Calculated properties

| crystal | space group | system | theory | remark | result |
|---|---|---|---|---|---|
| LiZrRuAs | F4̄3m, No. 216 | at the lattice parameters of LiZrRuSb | DFT (r2SCAN) | - | nearest-neighbor distance averaged over all atoms 2.780 Å; avg. NN distance at the As site (8 neighbors) 2.780 Å |
| SnPb₃Se₂Te₂ | Fmm2, No. 42 | - | DFT (r2SCAN) | - | volume 32.5 Å³ per atom |
| Hf₂Zr₃MoN₆ | P6̄2m, No. 189 | - | SCAN | - | density of states within about 0.4 eV of the Fermi energy 0.352 states/eV per atom |
| CaIn₄Bi₂ | C2/m, No. 12 | - | PET-OMAD-S (machine-learned potential) | - | lowest zone-center optical phonon frequency (negative if imaginary) 39.99 cm-1 |
| ordered Zr₀.₅Hf₀.₅N | Pmmn, No. 59 | - | rSCAN | - | density of states within about 0.2 eV of the Fermi energy 0.296 states/eV per atom |
| SrAl2C2 | P-3m1 | - | DFT (PBEsol) | - | electron effective mass 0.34 mₑ |
| RbCdIrBr5Cl | P1 | - | TM | - | volume 33.0 Å³ per atom |
| Ag₂ZnSiS₂Se₂ | Fmm2, No. 42 | - | DFT (PBEsol) | - | hole effective mass (harmonic mean over directions) 0.631 mₑ; arithmetic mean of the Voigt and Reuss shear moduli 20.17 GPa; Young's modulus (Voigt–Reuss–Hill average) 54.98 GPa; isotropic Poisson ratio (VRH) 0.363; longitudinal acoustic velocity (polycrystalline average) 4.302 km/s |
| RbLi₂CuS₂ | I4/mmm, No. 139 | - | DFT (PBEsol) | without LO-TO splitting | highest phonon wavenumber at q = 0 (without LO–TO splitting) 437 cm-1 |
| CaLa₂Te₃ | P3̄m1, No. 164 | - | HSE03 | - | density of states within about 0.2 eV of the Fermi energy 0.359 states/eV per atom |
| SrGa₂SiN₄ | I4̄2m, No. 121 | - | DFT (PBEsol) | without LO-TO splitting | highest phonon wavenumber at q = 0 (without LO–TO splitting) 824 cm-1 |
| KLiCdSe₂ | P3m1, No. 156 | - | DFT (PBEsol) | doubtful | mean electronic dielectric constant ε∞ 5.390; orientation-averaged phonon thermal conductivity at 300 K 1.911 W/mK; phonon thermal conductivity κph in the plane normal to c at 300 K 2.301 W/mK; κL along the c axis at 300 K 1.131 W/mK; average κL at 300 K (isotopically pure) 1.935 W/mK; static refractive index n(0) averaged over directions 2.322 |
| BaAl₄GeSi₂ | P4/mmm, No. 123 | - | SG4 | - | density of states within about 0.2 eV of the Fermi energy 0.444 states/eV per atom |
| ZrPdSi | F4̄3m, No. 216 | - | PET-OMAD-S (machine-learned potential) | - | longitudinal acoustic velocity (polycrystalline average) 5.540 km/s; polycrystalline shear wave velocity 2.792 km/s; Debye temperature from elastic constants 353.8 K |
| ZrCrN | P4/nmm, No. 129 | - | DFT (r2SCAN) | - | volume 12.1 Å³ per atom |
| B₆NP₅ | Pmm2, No. 25 | - | v2-sregTM | - | electron effective mass 0.38 mₑ |
| BeHg₄SSe₄ | R3m, No. 160 | - | hybrid DFT (HSE06) | - | formation enthalpy -0.35 eV per atom |
| ZrTi2Pd3Zn6 | Imm2 | - | DFT (r2SCAN) | - | volume 15.0 Å³ per atom |
| Al₃PSb₂ | I4̄m2, No. 119 | at 1.5 GPa | LMBJ | - | calculated energy band gap 1.43 eV |
| Cu₃VSe₃Te | R3m, No. 160 | at the lattice parameters of Cu₃NbSe₃Te | vdW-DF-C09 | - | calculated lowest direct bandgap 1.122 eV |
| FeGeN2 | P63/mmc | - | SCAN | - | density of states within about 0.2 eV of the Fermi energy 0.394 states/eV per atom; electron spin polarization in an energy window around EF -24.96 %; largest local spin magnetic moment μ_spin 1.704 Bohr magnetons |
| Sc₂CF₂ | R3̄m, No. 166 | (0001) in-plane biaxial strain of +0.75% | r2SCAN+D3(BJ) | - | strain energy 1.429 meV/atom; average of the two in-plane principal stresses (tension taken as positive) 2.333 GPa |
| MgZn₅O₆ | P3̄m1, No. 164 | [0001] axis strained uniaxially by +1% | DFT (r2SCAN) | - | lowest zone-center optical phonon frequency (negative if imaginary) 66.46 cm-1; mean electronic dielectric constant ε∞ 4.407; static refractive index n(0) averaged over directions 2.099 |
| LaBiO₄ | C2/c, No. 15 | - | DFT (PBEsol) | - | compression modulus 119 GPa |
| NbZrTa2N4 | Pmm2 | - | DFT (PBEsol) | - | lowest zone-center optical phonon frequency (negative if imaginary) 124.3 cm-1; electron-phonon coupling parameter 0.358; mean free path of electrons at 300 K 6.784 nm |
| CuAu-ordered copper aluminum diselenide | - | [110] axis strained uniaxially by -1.6% | DFT (LDA) | - | lowest zone-center optical phonon frequency (negative if imaginary) 55.30 cm-1 |
| Pd₂NiSn | Fm3̄m, No. 225 | - | MACE-MPA-0 (machine-learned potential) | - | volume 15.5 Å³ per atom |
| PbCdSn₂Se₄ | P2/m, No. 10 | [100] axis strained uniaxially by +0.75% | DFT (r2SCAN) | - | distance from Sn to its farthest first-shell neighbor 3.062 Å |
| palmierite (K₂PbS₂O₈) | - | - | DFT (r2SCAN) | - | formation enthalpy -1.86 eV per atom |
| Ag2InBS4 | I-4 | - | GW (G₀W₀@r2SCAN) | - | calculated energy band gap 2.08 eV |
| Cs2Cd2BrCl5 | Cm | on the lattice of Cs2Pb2BrCl5 | DFT (r2SCAN) | without LO-TO splitting | highest phonon wavenumber at q = 0 (without LO–TO splitting) 212 cm-1 |
| InAl₆Sb₇ | R3m, No. 160 | - | DFT (r2SCAN) | without LO-TO splitting | highest phonon wavenumber at q = 0 (without LO–TO splitting) 330 cm-1 |